Simulation summary

At the r2SCAN+SOC level, YPtGa4 (Cmcm, No. 63) (remark: doubtful: it includes the strain energy of another functional's geometry) shows a ΔE_f of -0.70 eV atom⁻¹.
According to optB86b-vdW, TaW2Mo(010) surface (Imm2, No. 44) (9.0 Å thin film) (remark: doubtful) has a DOS within ~0.2 eV of E_F of 0.666 states/eV per atom.
At the PBEsol level, YRhAu2 (I4/mmm, No. 139) shows a ΔE_f of -0.66 eV atom⁻¹.
According to PET-MAD-S 1.6 (machine-learned potential), TaPd2 (Immm) has a ΔE_f of -0.45 eV atom⁻¹.
According to PBEsol, the (11-20) surface of BaThSb2 (R-3m) (6.9 Å film) has a specific surface energy of 0.93 J/m^2.
At the HSEsol level, C15 TaV2 shows a DOS within ~0.4 eV of E_F of 0.965 states/eV per atom.
According to r2SCAN+rVV10, Hf4NbN4(001) surface (I4/m, No. 87) (6.8 Å thin film) has a DOS within ~0.2 eV of E_F of 0.427 states/eV per atom.
According to r²SCAN, a neutral zinc-on-bismuth antisite in La2CoZnBi (P4/mmm, No. 123) (supercell of 30 atoms) has a DOS within ~0.4 eV of E_F of 0.463 states/eV per atom.
According to r2SCAN+rVV10, a nitrogen-for-selenium substitution (next to 1 Ta and 2 W) in Ta2NbWSe8 (Pmm2, No. 25) (1 in every 16 substituted) has a DOS within ~0.4 eV of E_F of 0.498 states/eV per atom.
At the r²SCAN level, a bromine-for-selenium substitution (next to 3 Mo and 1 Y) in YMo6Se8 (R-3, No. 148) (1 in every 16 substituted) shows a lattice parameter along the a axis of 9.513 angstrom, a length of lattice vector c of 11.87 angstrom, an average nearest-neighbor distance at the 4-coordinate dopant site of 2.671 angstrom and a volumetric strain based on volume per atom of 0.360 %.
According to MACE-MPA-0 (machine-learned potential), a neutral Co vacancy in Sc2Ru3Co (R-3m) (24-atom cell, from the pure elements) has an energy of formation of 1.62 eV.
At the r2SCAN+SOC level, a neutral Xe interstitial in W2N (P63/mmc) (24-atom cell) shows a DOS within ~0.4 eV of E_F of 0.361 states/eV per atom.